Sc4Pt2Zn3 (P-3m1) / r2SCAN meta-GGA / CIE 1976 lightness: 78 / CIELAB a*: 5 / CIELAB b* (+ yellow, − blue): 15 / colour coordinate C* (CIELAB): 16
BaCoGe2Ir (I-4m2) / r2SCAN meta-GGA / electric field gradient (EFG) V_zz at barium nuclei: -12.1 ×10²¹ V/m² / Ba-site field-gradient asymmetry parameter: 0.02 / magnitude of C_Q(Ba): 68.9 MHz / highest ν_NQR(Ba): 34.5 MHz / electric field gradient (EFG) V_zz at cobalt nuclei: -3.23 ×10²¹ V/m² / Co-site field-gradient asymmetry parameter: 0.04